Computed values

stack of two identically oriented InSe monolayers with a lateral offset midway between those of AbbA BccB and AbbA CaaC, site order bottom to top, uppercase = anion, symmetric double-gate doping, T<sub>el</sub> = 300 K, fixed ions
functional: DFT-LDA
remark: not checked against measurements
electronic free energy relative to AbbA BccB stacking with 3×10¹³ electrons per cm²: 20.72 meV per unit cell